## AlIn4Sb5 (I-4)
AK13 results
effective mass of electrons: 0.05 m₀

## CsHF (C2/m)
HSE results
remark: doubtful
effective mass of electrons: 1.65 m₀

## Mg2Pb4Se5Te (P3m1)
HISS results
effective mass of electrons: 0.46 m₀

## SrPbF6 (P312)
MS0 results
effective mass of electrons: 1.09 m₀

## As2Mg2PSbSi2 (C2)
r2SCAN+rVV10 results
effective mass of electrons: 0.30 m₀

## AgAu3Li4O4 (C2/m)
GGA-PBEsol results
effective mass of electrons: 0.48 m₀

## Al4As4Ga2NP (Cm)
MS-PBEl results
effective mass of electrons: 0.13 m₀

## AgCuO10Te4 (P-1)
HSE06+D3(BJ) results
effective mass of electrons: 1.14 m₀

## Cs2SiH6 (Fm-3m)
GGA-PBEsol results
effective mass of electrons: 0.42 m₀

## BaSb2Sr2 (P-3m1)
LDA results
remark: doubtful: the gap is so narrow that the bands may be inverted
effective mass of electrons: 0.35 m₀

## BeSeTeZn (Cc)
r²SCAN results
remark: doubtful
effective mass of electrons: 0.28 m₀

## BaHf3O9Sr2 (P4/mmm)
r²SCAN results
effective mass of electrons: 0.49 m₀